First-principles data

ionization of [Au(NO3)(H2O)3]²⁺ in water to H⁺ and the conjugate base [Au(NO3)(OH)(H2O)2]⁺, ligand, in any protonation state: nitrate
functional: LC-ωPBE-D3(BJ)/SMD//B3LYP-D4 with no outer waters and a literature proton hydration energy
remark: the same calculation in ωB97M-V/SMD missed its lab check; the method's mean absolute error on like measurements is 4.1 log units
dissociation constant (pKa, 25 °C): -13.6

acid dissociation [Zr(HPO4)(H2PO4)(OH)(H2O)5] ⇌ [Zr(HPO4)2(OH)(H2O)2]⁻ + H⁺ + 3 H2O in water, ligand, in any protonation state: phosphate
functional: ωB97M-V/SMD//B3LYP-D4 with 12 explicit outer waters
remark: this method missed its lab check; the method's mean absolute error on like measurements is 1.6 log units
dissociation constant (pKa, 25 °C): 3.8
standard free energy of reaction (ΔG°_r, 25 °C): 21.8 kJ/mol